{"formula": "rhombohedral RbHoO2 (0001)/InSe (0001) [P6_3/mmc] interface", "xc": "r²SCAN+rVV10 with HSE06 band edges", "remark": "4f levels left out", "ΔEv (RbHoO2 relative to InSe) [eV]": 0.757, "ΔEc (RbHoO2 relative to InSe) [eV]": 4.70}
{"formula": "P21/c Pt5Se4(001) on P63/mmc Ru(0001)", "xc": "r²SCAN+rVV10", "work of separation (WoS) [J/m2]": 2.52, "shortest interfacial contact distance [Å]": 2.45, "interfacial contact potential [eV]": 0.262}
{"formula": "tetragonal InGaSb2 (112) [zincblende (110)] deposited on tetragonal ZnF2 (100)", "xc": "r²SCAN+rVV10", "work of separation (WoS) [J/m2]": 0.591, "shortest interfacial contact distance [Å]": 2.00, "interfacial dipole [eV]": -0.829}
{"formula": "interface of MgSSe (Se content 56.25%) with Hg0.1875Zn0.6875Cd0.125Se, coherently strained to (001)-oriented InP", "xc": "HSE06 + spin-orbit coupling", "ΔEc (Hg0.1875Zn0.6875Cd0.125Se relative to MgS0.4375Se0.5625) [eV]": -1.11, "ΔEv (MgS0.4375Se0.5625 relative to Hg0.1875Zn0.6875Cd0.125Se) [eV]": -1.15, "theoretical bandgap of MgS0.4375Se0.5625 [eV]": 3.73, "theoretical bandgap of Hg0.1875Zn0.6875Cd0.125Se [eV]": 1.46}